Calculated properties

1. wurtzite BeO, boron replacing beryllium neighboring lithium replacing beryllium, q = 0, point group Cs: DFT-r2SCAN bond length B-O (the shortest at the defect) 1.455 Å, mean distance from Li to 4 O neighbours (for the defect's Li) 1.811 Å, net spin moment 0 μB
2. gaseous trimethoxyborane (B(OMe)3), B atom (bonded to 3 O), free gas-phase molecule: r2SCAN+rVV10 bond length B-O 1.36 Å
3. monoclinic HfO2, boron interstitial, charge state -1, C1 symmetry: HSE06 at r2SCAN's lattice bond length B-O (at the defect) 1.401 Å
4. sinoite (N2OSi2), boron replacing silicon, charge state -1, C1 symmetry: PBEsol at r2SCAN's lattice bond length B-O (at the defect) 1.483 Å